Relaxed structures from a DFT study of interstitial H in amorphous In-Sn oxide (In:Sn = 1:1)

They can include metastable forms and reference structures, such as a clean host or a free molecule. Learned potentials proposed many of the starting structures, and made any amorphous part.

A periodic cell (HIn28O98Sn28, charge +1), relaxed in r2SCAN:
155
Lattice="12.6437 0 0 0 12.6437 0 0 0 12.6437" pbc="T T T"
O 8.424 11.599 0.037
Sn 12.584 0.233 0.189
In 6.79 6.112 0.341
O 10.752 6.589 0.443
In 7.666 9.696 0.512
O 11.097 3.866 0.828
O 1.221 4.315 0.841
Sn 3.276 5.016 0.775
O 2.47 6.839 0.874
O 6.403 8.073 0.96
O 3.484 9.563 1.015
O 10.83 0.451 1.233
In 8.654 0.637 1.155
O 3.263 2.881 1.323
O 8.317 4.97 1.347
O 0.303 8.508 1.306
O 1.06 11.515 1.278
O 5.173 5.186 1.397
In 10.751 8.404 1.504
O 3.675 12.527 1.58
O 0.62 1.593 1.809
O 6.202 10.636 1.756
O 6.697 0.773 1.88
In 5.156 2.112 1.867
H 3.998 11.74 2.067
Sn 4.985 9.011 2.178
O 11.17 10.393 2.155
In 11.132 2.178 2.323
In 11.138 5.439 2.291
O 8.791 9.051 2.312
O 8.969 2.375 2.361
Sn 1.581 3.348 2.591
Sn 0.456 10.088 2.607
In 2.021 0.349 2.797
O 2.798 4.99 2.926
In 2.022 7.078 2.938
Sn 8.07 3.981 3.204
O 4.103 7.444 3.198
Sn 6.182 11.989 3.205
O 8.444 12.044 3.176
O 12.369 3.76 3.281
O 0.003 6.592 3.27
O 6.014 3.427 3.499
In 5.091 5.513 3.482
O 10.144 7.174 3.471
O 1.872 9.059 3.536
Sn 9.689 10.493 3.503
O 7.278 5.848 3.583
O 4.454 10.635 3.646
O 6.341 8.556 3.72
O 4.884 0.974 3.764
O 9.912 4.516 3.885
Sn 8.137 7.697 3.887
O 2.266 2.061 3.983
O 1.228 11.513 3.965
O 10.806 1.767 4.408
O 11.813 9.336 4.505
In 9.078 0.676 4.829
Sn 2.755 10.358 4.817
O 10.563 11.732 4.777
Sn 11.67 7.303 4.934
O 8.815 9.381 4.888
O 7.916 2.511 5.099
Sn 11.314 3.591 5.09
Sn 5.969 1.898 5.208
O 6.722 12.476 5.162
In 5.218 8.031 5.413
O 4.724 6.023 5.465
O 12.035 5.324 5.702
O 0.859 7.362 5.895
O 7.495 7.378 5.88
O 3.352 8.801 5.963
Sn 11.818 10.756 6.008
O 3.454 11.831 5.982
In 2.219 2.226 6.068
O 0.134 2.579 6.119
O 2.52 4.306 6.235
O 1.187 10.253 6.355
O 4.489 2.442 6.535
O 6.089 9.573 6.462
O 10.533 7.317 6.583
In 5.467 11.464 6.591
O 6.723 4.527 6.798
Sn 1.084 5.513 6.792
O 12.446 12.395 6.849
O 9.498 0.654 6.945
O 10.401 3.213 6.915
In 8.135 9.549 6.851
In 4.553 4.656 6.975
Sn 11.459 1.402 7.155
O 10.31 10.075 7.18
O 6.695 1.387 7.343
In 8.238 3.148 7.316
Sn 1.793 8.52 7.318
Sn 7.743 6.234 7.433
O 2.087 1.151 7.778
In 2.281 11.716 7.792
O 2.186 6.694 8.036
O 7.387 11.205 8.069
O 9.01 4.97 8.176
Sn 10.715 8.393 8.241
O 8.398 8.075 8.418
O 4.616 12.11 8.368
Sn 8.21 0.329 8.53
O 0.349 4.787 8.493
O 0.07 8.953 8.479
O 2.765 9.719 8.596
Sn 5.008 1.454 8.655
In 10.959 4.791 8.753
O 3.934 4.893 8.931
O 6.426 6.296 8.916
O 11.894 1.808 9.03
O 8.65 2.235 9.185
O 5.378 8.945 9.428
O 0.958 11.766 9.437
O 5.864 3.109 9.487
O 10.791 6.793 9.485
In 1.234 1.278 9.767
O 6.579 0.452 9.931
O 3.496 1.487 9.925
In 2.079 5.369 9.874
O 10.563 9.527 9.921
In 6.002 11.016 9.896
O 9.62 12.483 9.869
Sn 6.982 7.879 10.152
Sn 5.454 4.976 10.272
Sn 3.556 9.071 10.307
Sn 0.056 10.143 10.253
In 10.34 1.747 10.477
O 1.483 3.236 10.744
O 10.75 4.04 10.769
O 2.7 7.339 10.764
O 7.443 9.743 10.931
In 6.918 2.223 11.136
O 4.282 10.781 11.085
In 9.707 10.935 11.232
O 5.636 6.736 11.294
O 8.415 6.934 11.304
Sn 10.349 7.585 11.28
O 12.248 8.378 11.318
O 0.598 5.79 11.373
O 1.778 9.703 11.392
O 7.094 4.38 11.515
O 3.757 4.518 11.535
O 11.803 11.437 11.591
O 12.04 1.852 11.749
In 3.292 2.297 11.797
O 1.842 0.493 11.923
Sn 12.576 3.909 11.931
O 8.819 2.056 12.053
Sn 1.234 7.692 12.204
In 9.218 4.161 12.321
O 5.289 2.032 12.408
O 9.728 9.128 12.445
In 2.867 11.251 12.575

A periodic cell (HIn28O98Sn28, charge +1), relaxed in HSE06:
155
Lattice="12.6437 0 0 0 12.6437 0 0 0 12.6437" pbc="T T T"
O 8.435 11.602 0.072
Sn 12.591 0.247 0.178
In 6.792 6.17 0.296
O 10.766 6.646 0.469
In 7.652 9.716 0.524
O 11.12 3.917 0.788
O 1.253 4.275 0.8
Sn 3.267 5.033 0.751
O 2.408 6.829 0.87
O 6.401 8.105 0.968
O 3.511 9.558 1.032
O 10.821 0.483 1.185
In 8.631 0.658 1.151
O 8.339 5.055 1.246
O 3.307 2.897 1.325
O 5.14 5.317 1.331
O 0.27 8.547 1.292
O 1.028 11.521 1.291
In 10.73 8.429 1.552
O 3.638 12.474 1.68
O 6.662 0.72 1.835
O 0.622 1.604 1.786
O 6.231 10.619 1.837
In 5.229 2.174 1.876
In 11.124 2.229 2.227
O 8.957 2.456 2.218
Sn 4.994 9.016 2.206
O 11.145 10.401 2.21
H 3.916 11.684 2.194
In 11.182 5.467 2.274
O 8.777 9.077 2.344
Sn 1.609 3.341 2.565
Sn 0.433 10.088 2.61
In 1.955 0.345 2.808
O 2.793 4.992 2.892
In 2.034 7.069 2.935
Sn 8.089 4.073 3.046
O 12.398 3.772 3.235
O 4.104 7.447 3.212
Sn 6.146 12.01 3.225
O 6.128 3.55 3.267
O 0.012 6.612 3.268
O 8.416 12.108 3.253
In 5.153 5.534 3.421
O 7.324 5.923 3.504
O 10.151 7.201 3.505
O 1.848 9.045 3.52
Sn 9.636 10.535 3.513
O 4.411 10.642 3.652
O 4.978 1.068 3.799
O 9.926 4.5 3.8
O 6.325 8.549 3.765
Sn 8.146 7.732 3.913
O 2.25 2.054 3.98
O 1.218 11.486 3.968
O 10.809 1.782 4.263
O 11.822 9.313 4.527
Sn 2.725 10.317 4.808
O 10.584 11.728 4.764
In 9.16 0.706 4.853
Sn 11.688 7.295 4.945
O 8.788 9.427 4.908
Sn 11.332 3.56 5.026
O 7.847 2.385 5.136
O 6.572 12.299 5.235
Sn 5.995 1.676 5.405
O 4.782 5.955 5.429
In 5.193 7.973 5.416
O 12.051 5.286 5.664
O 0.88 7.327 5.896
O 7.572 7.339 5.881
O 3.336 8.777 5.963
Sn 11.79 10.726 5.999
O 3.399 11.754 6.021
In 2.208 2.232 6.07
O 0.121 2.524 6.072
O 2.525 4.291 6.281
O 1.146 10.202 6.346
O 4.495 2.392 6.607
O 10.648 7.312 6.646
O 6.069 9.433 6.563
In 5.354 11.279 6.665
O 10.364 3.089 6.759
Sn 1.071 5.495 6.792
O 12.445 12.358 6.838
O 6.758 4.522 6.859
In 8.123 9.548 6.872
O 9.54 0.555 6.957
In 4.589 4.615 6.963
Sn 11.475 1.378 7.16
O 10.305 10.066 7.183
In 8.278 3.142 7.276
Sn 1.775 8.502 7.329
O 6.7 1.344 7.387
Sn 7.787 6.23 7.449
In 2.111 11.704 7.732
O 2.056 1.137 7.764
O 9.125 4.968 8.049
O 2.135 6.685 8.057
O 7.393 11.177 8.101
Sn 10.718 8.426 8.274
O 8.42 8.082 8.421
O 4.638 12.095 8.401
Sn 8.222 0.298 8.531
O 0.331 4.777 8.482
O 0.067 8.967 8.509
O 2.74 9.728 8.58
Sn 5.01 1.416 8.691
In 10.985 4.904 8.828
O 3.977 4.958 8.908
O 6.499 6.298 8.938
O 11.907 1.782 9.02
O 8.681 2.214 9.117
O 0.925 11.773 9.45
O 5.832 3.091 9.497
O 10.755 6.851 9.543
O 5.358 8.966 9.459
In 1.259 1.277 9.768
O 6.596 0.453 9.947
O 3.487 1.496 9.933
In 2.117 5.392 9.879
O 10.566 9.565 9.947
In 5.994 11.029 9.934
O 9.605 12.493 9.902
Sn 6.973 7.907 10.147
Sn 5.473 4.982 10.259
Sn 3.528 9.113 10.299
Sn 0.048 10.152 10.275
In 10.348 1.754 10.447
O 1.494 3.228 10.728
O 10.757 4.044 10.762
O 2.691 7.38 10.772
O 7.417 9.753 10.952
In 6.901 2.234 11.132
O 4.263 10.792 11.108
O 5.641 6.745 11.262
O 8.403 6.999 11.316
Sn 10.332 7.637 11.329
O 12.244 8.385 11.316
In 9.727 10.967 11.274
O 0.614 5.785 11.35
O 1.766 9.723 11.405
O 7.098 4.388 11.476
O 3.752 4.533 11.513
O 11.811 11.448 11.604
O 12.039 1.865 11.736
In 3.304 2.305 11.806
O 1.851 0.49 11.944
Sn 12.6 3.908 11.904
O 8.811 2.063 12.002
Sn 1.22 7.712 12.199
In 9.222 4.136 12.297
O 5.297 2.057 12.415
O 9.726 9.166 12.484
In 2.876 11.245 12.626

A periodic cell (HIn28O98Sn28, charge +1), relaxed in r2SCAN:
155
Lattice="12.6437 0 0 0 12.6437 0 0 0 12.6437" pbc="T T T"
Sn 0.036 0.294 0.135
In 6.833 6.104 0.313
O 10.839 6.654 0.491
In 7.716 9.695 0.594
Sn 3.285 5.013 0.749
O 11.112 3.864 0.807
O 1.21 4.345 0.788
O 2.562 6.852 0.783
O 6.381 8.053 0.976
O 10.898 0.442 1.125
O 1.188 11.574 1.069
In 8.692 0.569 1.217
O 0.484 8.405 1.244
O 3.266 2.908 1.272
O 8.369 5.018 1.357
O 5.215 5.076 1.384
O 3.198 9.692 1.42
O 3.94 12.522 1.507
In 10.893 8.414 1.622
In 5.282 2.406 1.69
O 6.105 10.559 1.749
O 0.703 1.573 1.777
O 6.716 0.896 1.908
Sn 4.925 8.909 2.148
In 11.161 2.125 2.288
O 8.991 2.44 2.265
In 11.068 5.428 2.296
Sn 0.936 10.074 2.311
O 8.872 9.097 2.375
O 11.518 10.254 2.383
Sn 1.536 3.372 2.542
In 2.378 0.491 2.722
In 1.9 7.06 2.836
Sn 5.585 12.165 2.788
O 2.742 5.008 2.871
O 3.985 7.389 3.099
O 8.793 12.059 3.066
O 12.326 3.758 3.236
Sn 8.105 4.006 3.206
O 12.515 6.657 3.268
O 6.053 3.469 3.447
In 5.121 5.602 3.456
O 4.599 1.196 3.556
O 7.289 5.864 3.61
O 10.05 7.154 3.562
Sn 9.906 10.464 3.633
O 6.199 8.392 3.732
O 1.588 11.513 3.71
O 1.671 8.937 3.766
O 9.905 4.524 3.926
Sn 8.091 7.768 3.897
O 4.529 10.49 3.853
O 2.146 2.141 3.984
O 10.752 1.75 4.345
H 5.24 10.236 4.496
In 9.02 0.637 4.751
O 6.488 12.575 4.813
O 11.5 9.264 4.86
O 8.677 9.465 4.885
Sn 2.644 10.31 4.937
Sn 5.885 1.932 4.971
Sn 11.534 7.252 5.029
O 10.581 11.744 4.992
O 7.863 2.478 5.08
Sn 11.312 3.538 5.063
O 4.689 5.997 5.451
In 5.193 7.982 5.579
O 12.04 5.276 5.665
In 2.204 2.246 6.044
O 0.702 7.377 6.011
O 7.384 7.422 5.96
O 3.478 11.804 6
O 0.089 2.474 6.085
O 3.295 8.746 6.053
O 6.016 9.795 6.163
O 4.505 2.475 6.348
O 2.487 4.313 6.273
Sn 11.687 10.682 6.28
O 1.148 10.303 6.4
In 5.559 11.719 6.6
O 10.405 7.15 6.73
O 6.747 4.505 6.763
Sn 1.044 5.516 6.807
In 8.011 9.511 6.845
O 9.375 0.702 6.918
O 10.367 3.194 6.867
In 4.568 4.587 6.94
Sn 11.387 1.374 7.146
O 12.284 12.297 7.181
O 6.572 1.132 7.336
In 8.229 3.078 7.263
O 10.092 10.03 7.342
Sn 7.765 6.186 7.449
Sn 1.684 8.525 7.37
O 2.063 1.149 7.731
In 2.392 11.733 7.849
O 2.118 6.703 8.072
O 7.333 11.141 8.099
O 8.965 4.882 8.238
Sn 10.552 8.338 8.339
O 8.304 8.027 8.446
Sn 8.203 0.254 8.543
O 0.307 4.754 8.481
O 12.554 9.104 8.46
O 4.577 12.03 8.453
Sn 5.051 1.371 8.746
O 2.656 9.689 8.672
In 10.927 4.803 8.771
O 3.951 4.878 8.893
O 6.436 6.238 8.938
O 11.854 1.869 8.999
O 8.588 2.177 9.17
O 5.389 8.904 9.35
O 5.906 3.087 9.431
O 1.112 11.818 9.512
O 10.757 6.755 9.587
In 1.211 1.348 9.705
In 2.088 5.313 9.835
O 3.475 1.561 9.867
In 6.043 10.946 9.944
O 9.641 12.447 9.861
O 6.577 0.394 9.976
O 10.274 9.351 10.044
Sn 6.98 7.836 10.176
Sn 5.455 4.939 10.257
Sn 3.598 9.005 10.284
Sn 0.225 10.189 10.28
In 10.344 1.731 10.463
O 1.479 3.287 10.69
O 2.729 7.283 10.705
O 10.729 4.015 10.771
O 7.386 9.662 11.018
In 7.004 2.222 11.072
O 4.408 10.603 11.225
O 0.58 5.803 11.312
O 5.617 6.707 11.301
O 12.288 8.447 11.261
In 9.772 10.943 11.295
O 8.398 6.967 11.415
Sn 10.332 7.665 11.353
O 1.897 9.672 11.426
O 7.119 4.366 11.512
O 3.768 4.502 11.508
O 11.864 11.455 11.528
O 12.096 1.869 11.675
In 3.284 2.296 11.774
O 1.931 0.571 11.869
Sn 12.561 3.931 11.893
O 8.857 2.011 12.043
Sn 1.251 7.63 12.111
O 5.328 2.081 12.294
In 9.229 4.096 12.36
O 9.817 9.195 12.602
In 3.049 11.312 12.627
O 8.362 11.613 12.633

A periodic cell (HIn28O98Sn28, charge +1), relaxed in HSE06:
155
Lattice="12.6437 0 0 0 12.6437 0 0 0 12.6437" pbc="T T T"
In 3.049 11.284 0.001
O 8.386 11.604 0.019
Sn 0.049 0.306 0.12
In 6.821 6.119 0.304
O 10.835 6.693 0.519
In 7.716 9.7 0.614
O 11.12 3.9 0.788
O 1.224 4.297 0.75
Sn 3.282 5.016 0.753
O 2.496 6.822 0.774
O 6.395 8.059 0.998
O 10.904 0.459 1.094
O 1.175 11.562 1.066
In 8.692 0.554 1.246
O 0.471 8.438 1.228
O 3.283 2.921 1.264
O 8.357 5.039 1.31
O 5.202 5.113 1.389
O 3.236 9.661 1.39
O 3.91 12.482 1.534
In 5.292 2.398 1.686
In 10.884 8.427 1.653
O 0.709 1.567 1.759
O 6.121 10.552 1.798
O 6.707 0.863 1.883
In 11.157 2.158 2.222
O 8.981 2.471 2.186
Sn 4.934 8.907 2.155
In 11.115 5.443 2.293
Sn 0.902 10.081 2.319
O 8.876 9.102 2.413
O 11.503 10.249 2.421
Sn 1.548 3.359 2.517
In 2.348 0.477 2.718
O 2.707 5.007 2.846
In 1.902 7.061 2.824
Sn 5.56 12.167 2.789
Sn 8.128 4.048 3.121
O 3.988 7.375 3.06
O 8.809 12.08 3.11
O 12.348 3.764 3.205
O 12.509 6.692 3.268
O 6.134 3.471 3.398
In 5.17 5.648 3.448
O 4.608 1.248 3.49
O 7.32 5.884 3.588
O 10.04 7.158 3.624
O 1.678 8.937 3.736
Sn 9.894 10.467 3.664
O 1.591 11.495 3.708
O 6.189 8.369 3.758
O 9.925 4.499 3.86
Sn 8.095 7.784 3.93
O 4.5 10.47 3.852
O 2.13 2.128 3.967
O 10.77 1.761 4.248
H 5.214 10.236 4.484
In 9.092 0.656 4.776
O 6.374 12.554 4.791
Sn 5.887 1.929 4.915
O 11.485 9.262 4.886
O 8.657 9.488 4.914
Sn 2.629 10.284 4.938
Sn 11.332 3.515 5.023
Sn 11.539 7.257 5.049
O 10.618 11.744 4.986
O 7.848 2.401 5.124
O 4.731 6 5.445
O 12.035 5.26 5.64
In 5.198 7.991 5.608
In 2.209 2.265 6.025
O 0.714 7.36 6.007
O 7.406 7.412 5.977
O 3.281 8.724 6.049
O 3.466 11.753 6.016
O 0.088 2.451 6.063
O 4.512 2.542 6.214
O 6.014 9.785 6.224
O 2.469 4.323 6.31
Sn 11.686 10.681 6.288
O 1.133 10.273 6.397
In 5.537 11.715 6.613
O 10.339 3.093 6.753
O 6.757 4.514 6.814
Sn 1.014 5.51 6.812
O 10.504 7.172 6.795
O 9.399 0.618 6.932
In 4.573 4.577 6.921
In 8.01 9.517 6.877
Sn 11.396 1.364 7.148
In 8.249 3.088 7.227
O 12.299 12.297 7.158
O 6.502 1.064 7.369
Sn 1.672 8.515 7.373
O 10.098 10.038 7.353
Sn 7.767 6.189 7.472
O 2.099 1.152 7.706
In 2.393 11.729 7.845
O 9.058 4.897 8.108
O 2.059 6.7 8.093
O 7.344 11.131 8.143
Sn 10.557 8.377 8.377
Sn 8.198 0.25 8.543
O 0.276 4.755 8.476
O 8.301 8.028 8.454
O 12.551 9.128 8.494
O 4.568 11.99 8.481
O 2.645 9.672 8.669
Sn 5.075 1.299 8.837
In 10.936 4.906 8.839
O 3.979 4.919 8.882
O 11.862 1.839 8.994
O 6.498 6.212 8.991
O 8.581 2.175 9.111
O 5.38 8.878 9.375
O 5.872 3.054 9.474
O 1.126 11.828 9.499
O 10.728 6.808 9.64
In 1.234 1.353 9.672
In 2.106 5.323 9.837
O 3.469 1.548 9.883
O 9.612 12.473 9.892
O 6.584 0.375 10.017
In 6.043 10.917 9.956
O 10.22 9.366 10.076
Sn 6.976 7.833 10.198
Sn 5.458 4.927 10.265
Sn 3.587 9.008 10.28
Sn 0.255 10.206 10.284
In 10.342 1.747 10.439
O 1.48 3.285 10.66
O 2.718 7.299 10.719
O 10.726 4.021 10.77
In 6.992 2.225 11.098
O 7.344 9.645 11.054
O 4.385 10.604 11.211
O 0.579 5.798 11.296
O 5.617 6.695 11.303
O 12.277 8.47 11.257
In 9.799 10.975 11.321
O 8.393 6.995 11.438
Sn 10.31 7.711 11.392
O 1.892 9.675 11.419
O 7.112 4.364 11.509
O 3.766 4.505 11.512
O 11.883 11.469 11.51
O 12.083 1.885 11.677
In 3.272 2.303 11.779
O 1.928 0.574 11.878
Sn 12.571 3.925 11.87
O 8.856 2.022 12.005
Sn 1.226 7.635 12.102
O 5.314 2.08 12.3
In 9.231 4.076 12.364
O 9.817 9.225 12.639

A periodic cell (HIn28O98Sn28, charge -1), relaxed in r2SCAN:
155
Lattice="12.6437 0 0 0 12.6437 0 0 0 12.6437" pbc="T T T"
In 3.018 11.27 0.138
Sn 0.008 0.233 0.203
In 6.799 6.068 0.328
O 10.742 6.552 0.419
In 7.649 9.69 0.481
O 11.098 3.827 0.822
O 1.18 4.31 0.844
Sn 3.246 5.018 0.783
O 2.42 6.822 0.87
O 6.428 8.022 0.919
O 3.549 9.395 0.899
O 10.841 0.449 1.148
In 8.586 0.591 1.185
O 3.235 2.916 1.277
O 1.09 11.482 1.344
O 8.317 4.944 1.353
O 5.164 5.161 1.393
O 0.279 8.487 1.368
In 10.7 8.353 1.505
O 6.144 10.581 1.682
O 3.758 12.541 1.691
O 0.628 1.554 1.818
In 5.142 2.242 1.827
O 6.581 0.778 1.885
O 11.029 10.352 2.091
Sn 5.011 8.915 2.152
In 11.117 2.096 2.342
In 11.168 5.388 2.284
O 8.729 8.974 2.273
O 8.951 2.351 2.354
Sn 1.573 3.318 2.58
Sn 0.292 10.108 2.667
In 1.918 0.229 2.907
O 2.768 4.982 2.909
In 1.97 7.174 2.908
Sn 5.451 12.051 2.853
O 8.55 12.134 3.027
O 4.029 7.406 3.146
Sn 8.078 3.939 3.229
O 12.344 3.707 3.261
O 0.02 6.548 3.288
O 10.153 7.111 3.439
Sn 9.554 10.507 3.439
O 6.002 3.436 3.479
In 5.085 5.545 3.481
O 1.887 9.228 3.492
O 7.293 5.774 3.605
O 6.314 8.307 3.674
O 4.699 1.124 3.776
O 4.61 10.379 3.757
O 9.925 4.49 3.892
Sn 8.158 7.612 3.87
O 2.149 2.058 4.006
O 0.367 11.603 4.018
H 2.808 11.966 4.1
O 10.758 1.727 4.442
O 11.795 9.239 4.438
In 8.954 0.65 4.781
O 8.781 9.311 4.822
Sn 11.662 7.263 4.942
Sn 2.867 10.329 4.863
O 10.28 11.631 4.907
O 6.677 12.568 5.031
Sn 5.954 1.877 5.144
O 7.894 2.557 5.084
Sn 11.324 3.558 5.083
O 4.758 6.031 5.475
In 5.317 8.037 5.484
O 12.097 5.288 5.663
Sn 11.947 10.878 5.729
O 7.557 7.315 5.879
O 0.848 7.382 5.923
O 3.393 8.71 5.957
In 2.22 2.23 6.066
O 0.125 2.553 6.135
O 3.66 11.673 6.132
O 2.547 4.301 6.249
O 1.285 10.28 6.326
O 4.529 2.436 6.547
O 6.225 9.56 6.498
O 10.566 7.213 6.628
In 5.697 11.502 6.598
O 6.758 4.521 6.826
Sn 1.115 5.526 6.786
In 8.294 9.54 6.836
O 9.432 0.77 6.947
O 10.414 3.265 6.925
O 12.365 12.366 6.916
In 4.594 4.646 6.972
Sn 11.418 1.39 7.142
O 10.46 9.996 7.051
In 8.255 3.118 7.322
Sn 1.847 8.531 7.327
O 6.728 1.358 7.385
Sn 7.791 6.223 7.467
O 2.13 1.107 7.745
In 2.463 11.687 7.874
O 2.227 6.691 8.029
O 7.488 11.202 8.064
Sn 10.845 8.417 8.209
O 8.992 4.937 8.277
O 8.41 8.063 8.428
O 4.734 12.095 8.414
O 0.366 4.807 8.483
O 0.18 8.921 8.532
Sn 8.242 0.338 8.573
Sn 5.043 1.457 8.649
O 2.822 9.692 8.645
In 10.974 4.791 8.73
O 3.943 4.873 8.923
O 6.409 6.304 8.898
O 11.894 1.822 9.012
O 8.666 2.246 9.235
O 1.036 11.773 9.438
O 5.886 3.112 9.483
O 10.84 6.812 9.463
O 5.37 8.955 9.488
In 1.237 1.278 9.732
O 3.508 1.496 9.896
In 2.099 5.386 9.88
O 10.636 9.582 9.874
In 6.023 11.02 9.929
O 9.68 12.485 9.88
O 6.635 0.443 9.978
Sn 6.992 7.874 10.135
Sn 5.453 4.97 10.269
Sn 0.111 10.165 10.26
Sn 3.568 9.107 10.412
In 10.372 1.748 10.505
O 1.499 3.237 10.716
O 10.77 4.043 10.765
O 2.698 7.356 10.778
O 7.465 9.729 10.915
In 6.958 2.234 11.128
O 4.297 10.841 11.132
O 5.649 6.721 11.286
O 8.434 6.915 11.268
Sn 10.363 7.568 11.257
O 12.243 8.4 11.343
In 9.772 10.938 11.255
O 0.6 5.795 11.363
O 1.789 9.724 11.446
O 7.114 4.385 11.505
O 3.74 4.543 11.53
O 11.859 11.444 11.598
O 12.104 1.843 11.72
In 3.283 2.27 11.789
Sn 12.586 3.905 11.914
O 1.895 0.481 11.952
O 8.835 2.049 12.077
Sn 1.232 7.725 12.214
In 9.244 4.15 12.337
O 5.299 2.108 12.372
O 9.729 9.108 12.411
O 8.402 11.594 12.628

A periodic cell (HIn28O98Sn28, charge -1), relaxed in HSE06:
155
Lattice="12.6437 0 0 0 12.6437 0 0 0 12.6437" pbc="T T T"
O 8.475 11.535 0.043
In 2.936 11.207 0.082
Sn 12.64 0.257 0.207
In 6.794 6.045 0.334
O 10.752 6.564 0.47
In 7.668 9.642 0.465
O 11.108 3.849 0.842
O 1.191 4.255 0.82
Sn 3.226 5.017 0.797
O 2.346 6.794 0.857
O 6.443 7.984 0.945
O 3.541 9.37 0.873
O 10.841 0.457 1.166
In 8.594 0.569 1.196
O 3.251 2.911 1.284
O 1.046 11.475 1.338
O 8.307 4.944 1.366
O 5.145 5.154 1.404
O 0.253 8.512 1.359
In 10.683 8.355 1.551
O 6.131 10.527 1.6
O 3.656 12.496 1.594
O 6.532 0.725 1.663
O 0.625 1.544 1.822
In 5.205 2.31 1.771
Sn 4.997 8.885 2.122
O 10.997 10.335 2.151
In 11.099 2.108 2.345
O 8.929 2.367 2.318
In 11.198 5.384 2.312
O 8.709 8.973 2.289
Sn 1.582 3.294 2.572
Sn 5.352 12.033 2.61
Sn 0.274 10.107 2.673
In 1.884 0.205 2.9
O 2.73 4.977 2.888
In 1.95 7.186 2.888
O 4.003 7.382 3.076
O 8.499 12.171 3.064
Sn 8.113 3.95 3.237
O 12.364 3.686 3.268
O 0.005 6.574 3.289
O 6.045 3.429 3.419
Sn 9.491 10.536 3.443
In 5.127 5.603 3.473
O 10.139 7.128 3.489
O 1.885 9.243 3.479
O 4.797 1.068 3.635
O 7.321 5.77 3.633
O 6.273 8.249 3.685
O 4.594 10.404 3.651
O 9.961 4.479 3.874
Sn 8.146 7.626 3.893
O 2.176 2.036 3.989
O 0.345 11.606 4.004
H 2.802 11.992 4.12
O 10.721 1.739 4.421
O 11.827 9.23 4.471
In 8.94 0.655 4.847
O 8.736 9.336 4.824
Sn 2.907 10.324 4.833
O 10.267 11.628 4.899
Sn 5.956 1.911 5.026
Sn 11.669 7.266 4.962
O 7.891 2.604 5.085
Sn 11.34 3.538 5.09
O 6.768 0.053 5.194
O 4.791 6.034 5.471
In 5.349 8.042 5.539
O 12.109 5.275 5.649
Sn 11.94 10.883 5.707
O 7.566 7.321 5.909
O 0.872 7.364 5.902
O 3.408 8.701 5.921
In 2.245 2.244 6.046
O 0.129 2.509 6.119
O 3.712 11.634 6.12
O 4.556 2.521 6.313
O 2.527 4.305 6.296
O 1.31 10.29 6.295
O 6.245 9.616 6.474
In 5.735 11.562 6.618
O 10.65 7.217 6.682
Sn 1.101 5.532 6.797
O 10.418 3.226 6.906
O 6.769 4.538 6.886
In 4.606 4.615 6.946
In 8.293 9.55 6.86
O 12.319 12.347 6.917
O 9.427 0.765 6.995
O 10.436 9.98 7.031
Sn 11.418 1.387 7.16
In 8.255 3.117 7.331
Sn 1.848 8.535 7.288
O 6.705 1.383 7.536
Sn 7.79 6.23 7.496
O 2.162 1.093 7.71
In 2.489 11.675 7.835
O 2.189 6.709 8.035
O 7.49 11.213 8.124
O 9.046 4.951 8.208
Sn 10.869 8.459 8.231
O 8.388 8.07 8.442
O 4.749 12.062 8.444
O 0.342 4.827 8.487
O 0.197 8.935 8.509
Sn 8.235 0.354 8.619
O 2.84 9.674 8.603
Sn 5.121 1.366 8.844
In 10.975 4.864 8.777
O 3.963 4.907 8.91
O 11.911 1.773 9.027
O 6.451 6.279 8.952
O 8.672 2.264 9.255
O 1.075 11.759 9.407
O 10.8 6.87 9.495
O 5.373 8.916 9.498
O 5.857 3.107 9.564
In 1.264 1.254 9.697
O 10.708 9.706 9.835
O 3.498 1.475 9.927
In 2.11 5.392 9.878
In 6.028 10.968 9.941
O 9.639 12.515 9.948
O 6.622 0.422 10.079
Sn 6.996 7.849 10.161
Sn 0.112 10.188 10.232
Sn 5.436 4.967 10.29
Sn 3.558 9.088 10.367
In 10.375 1.77 10.501
O 1.487 3.211 10.704
O 10.767 4.071 10.786
O 2.687 7.363 10.781
O 7.438 9.693 10.94
O 4.273 10.801 11.109
In 6.972 2.264 11.182
O 0.596 5.779 11.347
O 5.651 6.704 11.302
O 8.438 6.925 11.302
Sn 10.371 7.527 11.321
O 12.234 8.393 11.318
In 9.833 10.953 11.292
O 1.769 9.714 11.41
O 7.128 4.396 11.527
O 3.706 4.57 11.536
O 11.893 11.471 11.592
O 12.058 1.874 11.76
In 3.233 2.278 11.807
O 1.851 0.484 11.929
Sn 12.59 3.898 11.907
O 8.84 2.047 12.088
Sn 1.211 7.727 12.193
O 5.264 2.191 12.339
In 9.254 4.117 12.392
O 9.761 9.095 12.409
